Simulation summary

## Sc$_{2}$AlCo$_{3}$ in R$\bar{3}$m, #166
HSE06 results
remark: doubtful: it relaxed to a cell whose proportions differ from the given one's by over 8%
D(E) averaged from about 0.2 eV below to about 0.2 eV above E$_{F}$: 0.415 states/eV per atom
Hill shear modulus: 45.79 GPa
Hill-averaged Young's modulus: 124.1 GPa
C11: 237.5 GPa
C12: 69.05 GPa
C13: 105.0 GPa

## MgZn$_{3}$Hg$_{2}$S$_{6}$ in P1, #1
PBEsol results
K$_{0}$: 68 GPa

## beta-SnS in Cmcm, +1% biaxial strain in the (001) plane
SCAN+rVV10 results
calculated band-gap energy: 0.4 eV
expt.: unstrained SnS (orthorhombic, Pnma): band gap = 1.08 eV

## FeSeO in P21/c, -1.2% biaxial strain in the (100) plane
PBEsol+DMFT results
largest long-lived d-shell local moment in the paramagnetic state: 0.096 Bohr magnetons
largest instantaneous d-shell magnetic moment: 1.341 Bohr magnetons

## InSnCrCl6 in P3
DD-RSH-CAM results
largest on-site spin moment: 2.930 Bohr magnetons

## MgHg$_{5}$S$_{6}$ in C222, #21
r²SCANh results
calculated E$_{g}$^dir: 0.935 eV

## RbAlP in C2/m, #12, +0.8% [010] uniaxial strain
GLLB-SC results
CBM effective mass: 0.53 m_0

## LaZnGa in C2/m, #12
HSE06 results
D(E) averaged from about 0.2 eV below to about 0.2 eV above E$_{F}$: 0.330 states/eV per atom

## C2H4Bi4 in Cc
r²SCAN+D3(BJ) results
volume per atom: 21 Å³/atom

## MgCdZnHgTe$_{4}$ in Pmm2, #25
PET-OMAD-S (machine-learned potential) results
lowest optical-branch frequency at the BZ center (negative for an imaginary mode): 23.72 1/cm

## Mg$_{5}$MnPt$_{6}$ in Immm, #71
SevenNet-0 (machine-learned potential) results
remark: not the ground state
lowest optical-branch frequency at the BZ center (negative for an imaginary mode): 67.52 1/cm

## Sr2Zn2GeSn in P-6m2
HSE06 results
lowest optical-branch frequency at the BZ center (negative for an imaginary mode): 66.66 1/cm

## Zr$_{2}$ScN in P6$_{3}$/mmc, #194
SevenNet-0 (machine-learned potential) results
C44: 20.40 GPa
Poisson's ratio (Voigt–Reuss–Hill average): 0.366
polycrystalline longitudinal sound velocity: 4.969 km/s
v$_{t}$ (polycrystal): 2.284 km/s
elastic-constant Debye temperature T$_{D}$: 288.1 K

## Pb$_{3}$SnSe$_{2}$Te$_{2}$ in P4/mmm, #123, -1.5% [110] uniaxial strain
BLYP results
total energy per atom referenced to zero strain: 2.397 meV atom⁻¹
σ (uniaxial, tension positive): -1.486 GPa

## InGa$_{5}$P$_{6}$ in Pmm2, #25
PET-OMat-S (machine-learned potential) results
Hill shear modulus: 44.17 GPa
Hill-averaged Young's modulus: 110.0 GPa
Poisson's ratio (Voigt–Reuss–Hill average): 0.245
empirical Vickers hardness estimate: 6.669 GPa
polycrystalline longitudinal sound velocity: 5.627 km/s
v$_{t}$ (polycrystal): 3.268 km/s

## PbHg$_{2}$Se$_{2}$Te in Immm, #71
r2SCAN results
D(E) averaged from about 0.2 eV below to about 0.2 eV above E$_{F}$: 0.301 states/eV per atom